crystal, symmetry, case, method, remark, net magnetic moment [μB per atom]
Ni3MnF8, No. 10, -2.4% biaxial strain parallel to (001), HSE06 hybrid DFT, -, 0.25
RuTi2Sr3O9, No. 123, -, HSE06 hybrid DFT, "doubtful: the run may have ended in a false, metastable or unconverged electronic or spin state", 0.01
barium iron tantalate (Ba2FeTaO6), No. 225, -, DFT-LDA, -, 0.48
ZnMn, No. 221, "under biaxial strain of +2% in the (110) plane, other dimensions fixed", WC, -, 1.46
sodium iridate (Na2IrO3), No. 12, -, DFT-LDA, -, 0.01
VZr2HfS8, No. 156, -, GGA-PBE, -, 0.08
Cr2Cu3Li8O10, No. 1, -, r2SCAN meta-GGA, -, 0.04
GdNa3Cl6, No. 148, -, PBE+U, -, 0.70
TiFe2BaO6, No. 146, -, r2SCAN meta-GGA, -, 0.00
Ni3Co3Cu2, No. 166, at p = 10 GPa, GGA-PBEsol, -, 0.82
In3TiO6, No. 146, -, r2SCAN meta-GGA, -, 0.06
MnCl3, -, "sheet, on the lattice of TiCl3", DFT-LDA, -, 1.00
NiCoFe2, No. 225, at p = 12 GPa, vdW-DF-cx, -, 1.91
Fe2BiAlO6, No. 146, +0.75% uniaxial strain parallel to [0001], SCAN, -, 0.00
Cu2SnCdO4, No. 5, -, revPBE, "doubtful: the run may have ended in a false, metastable or unconverged electronic or spin state", 0.00
NiCoMn2, No. 123, -, DFT-LDA, -, 2.11